* tetragonal YAl₄N₅ in I4/m: revTPSS (remark: doubtful: it includes the strain energy of another functional's geometry) formation energy -1.21 eV/atom
* monoclinic ordered NbAs₁.₅P₀.₅ in Cm: r2SCAN+D3(BJ) formation energy -0.67 eV/atom
* TiNbCu2 in P4mm: DFT (r2SCAN) formation energy -0.01 eV/atom
* rhombohedral ordered Al₀.₅Ga₁.₅O₃ in R3: SevenNet-0 (machine-learned potential) formation energy -2.15 eV/atom
* monoclinic In₅GaSe₅S in Cm: PET-OMat-S+D3(BJ) (machine-learned potential) formation energy -0.51 eV/atom
* TaAs2 in C2/m: PET-OMAD-S (machine-learned potential) formation energy -0.52 eV/atom
* tetragonal ZrOS in P4/nmm: DFT (r2SCAN) formation energy -2.81 eV/atom
* orthorhombic Al₂GaAs₃ in Cmc2₁: DFT (LDA) formation energy -0.41 eV/atom